First-principles data

Formula, Space group, Theory, Result
YHfAu4, "P4/mmm, #123", DFT-r2SCAN, interband contribution to ε_2 at 3 eV 14; interband contribution to ε_2 at 5 eV 11
LaYMg6, "P-6m2, #187", DFT-r2SCAN, interband contribution to ε_2 at 3 eV 8.1; interband contribution to ε_2 at 5 eV 5.4
SrAu10Ge2, "Fmmm, #69", DFT-r2SCAN, interband contribution to ε_2 at 0.5 eV 94; interband contribution to ε_2 at 0.75 eV 73; interband contribution to ε_2 at 1 eV 48; interband contribution to ε_2 at 1.25 eV 40; interband contribution to ε_2 at 1.5 eV 28; interband contribution to ε_2 at 2 eV 17
TiV2B4, "Immm, #71", DFT-r2SCAN, interband contribution to ε_2 at 3 eV 16; interband contribution to ε_2 at 5 eV 10